According to DFT (r2SCAN), ordered CdSe0.8Te0.2 (R3m) has a m_h* (harmonic average over directions) of 0.275 m_0. According to DFT-PBEsol, B1 SrS has a m_h* (harmonic average over directions) of 0.506 m_0. According to DFT-PBEsol, Cd3Zn2Te5 (Cm) has a m_h* (harmonic average over directions) of 0.164 m_0. At the r2SCAN+D3(BJ) level, C9H9ClO3 (P21) shows a m_h* (harmonic average over directions) of 2.709 m_0. At the DFT-PBEsol level, Li4ZrS4 (I-42m) shows a m_h* (harmonic average over directions) of 1.522 m_0 and a median energy of optical transitions of 5.724 eV. According to DFT (r2SCAN), Sn6H16O4P2 (P-1) (+1.5% biaxial strain in the (100) plane, other dimensions held) has a m_h* (harmonic average over directions) of 1.410 m_0. At the DFT-PBEsol level, a 2D form of BiSb3SeTe5 (uniaxial strain of +4% in the sheet plane, transverse to the shortest primitive vector, no Poisson relaxation) shows a m_h* (harmonic average over directions) of 0.362 m_0, an energy relative to the unstrained structure of 8.845 meV per atom and a uniaxial stress as force per unit width (positive for tension) of 2.217 N/m. At the hybrid DFT (HSE06) level, Pb6SiSe8 (F-43m) (remark: doubtful) shows a m_h* (harmonic average over directions) of 0.979 m_0.